DFT results

compound  symmetry  functional  result
Nb3TeI3Cl4  P3m1  r2SCAN+rVV10  calculated density 4.96 g/cm³; decomposition energy ΔEd (compound minus competing phases) 84 meV atom⁻¹; cohesive energy (E_coh) 4.04 eV per atom
Nd3ON2  No. 164  DFT (r2SCAN)  calculated density 7.01 g/cm³; decomposition energy ΔEd (compound minus competing phases) 240 meV atom⁻¹
Zr3MoC4  No. 166  DFT (r2SCAN)  calculated density 7.06 g/cm³; decomposition energy ΔEd (compound minus competing phases) 63 meV atom⁻¹; cohesive energy (E_coh) 7.38 eV per atom; density of states at the Fermi level 0.26 per eV per atom
Cs2Cr3Hf4Si3O24  No. 5  DFT (r2SCAN)  calculated density 4.59 g/cm³; decomposition energy ΔEd (compound minus competing phases) 82 meV atom⁻¹; cohesive energy (E_coh) 6.11 eV per atom
AgMgBeAlTe4  No. 82  r2SCAN+rVV10  calculated density 4.89 g/cm³; cohesive energy (E_coh) 3.35 eV per atom
MgHf2ZrN4  P4/mmm  DFT (r2SCAN)  calculated density 9.61 g/cm³; decomposition energy ΔEd (compound minus competing phases) 4 meV atom⁻¹; cohesive energy (E_coh) 6.73 eV per atom; density of states at the Fermi level 0.15 per eV per atom
α-SnWO4  -  DFT (r2SCAN)  calculated density 7.36 g/cm³; decomposition energy ΔEd (compound minus competing phases) 2 meV atom⁻¹; cohesive energy (E_coh) 5.79 eV per atom
ZrBeAl  No. 187  r2SCAN+rVV10  calculated density 4.47 g/cm³; decomposition energy ΔEd (compound minus competing phases) 25 meV atom⁻¹; cohesive energy (E_coh) 4.96 eV per atom; density of states at the Fermi level 0.34 per eV per atom